Compound & Symmetry & Case & Method & Result \\
\hline
Si & - & $\mathrm{Au_{Si}}$-$\mathrm{F_{i}}$ complex, charge +1, spin 1/2, about Cs symmetry, nucleus: Si with 3 Si at 2.33 to 2.36 Å and 1 Au at 2.44 Å, 4.18 Å from the atom with the most spin, mean of 2 alike & PBEsol on HSE06 geometries & net spin on the atom (in its Voronoi cell) 0.062 electrons \\
4H-CSi & #186 & $\mathrm{Ta_{i}}$, 4H polytype, charge 0, spin 1/2, about C3v symmetry, nucleus: Si with 4 C at 1.78 to 2.01 Å and 1 Ta at 2.25 Å, 2.25 Å from the atom with the most spin, mean of 3 alike & HSE06 & net spin on the atom (in its Voronoi cell) 0.022 electrons; net s spin on the atom (in its PAW sphere) -0.001 electrons; net p spin on the atom (in its PAW sphere) 0.004 electrons; net d spin on the atom (in its PAW sphere) 0.005 electrons \\